Simulation summary

crystal, symmetry, system, theory, remark, lowest ω_opt(Γ) (< 0 if imaginary) [1/cm]
Sc3BSn, Pm-3m, -, DFT-r2SCAN, -, 125.4
tetragonal rubidium scandium niobium oxide (RbScNb2O6), I-42m, -, MACE-MPA-0 (machine-learned potential), -, -205.1
tetragonal Cs2ZrF4Cl2, P4/mmm, -, PET-MAD-S 1.6 (machine-learned potential), doubtful: it relaxed to a cell whose proportions differ from the given one's by over 8%, 29.97
NiAl, R-3m, +1.6% biaxial strain in the (0001) plane, DFT-PBE, -, 191.9
monoclinic Zn3HgS2Se2, Cm, -, Stillinger-Weber (force field), -, 66.06
rhombohedral yttrium lutetium oxide (YLuO3), R-3c, -, DFT-PBE, -, -189.4
ScNbP2I2, Pm, -, PET-OMAD-S+D3(BJ) (machine-learned potential), -, 83.86
hexagonal Cu2TeSe, P-6m2, "ε_biax = -3% in the (0001) plane, all other strains zero", revPBE, -, 88.20
In5ScN6, Cm, -, GFN1-xTB (tight binding), -, 60.02
hexagonal indium telluride (InTe), P6_3/mmc, -, PET-OMat-S+D3(BJ) (machine-learned potential), -, 16.99
trigonal GeSi3, P3m1, (10-10) in-plane biaxial strain of -1%, GFN1-xTB (tight binding), -, 73.12
rhombohedral silver zirconium sulfide (AgZrS2), R3m, using the LiZrS2 cell parameters, DFT-PBE, -, 70.44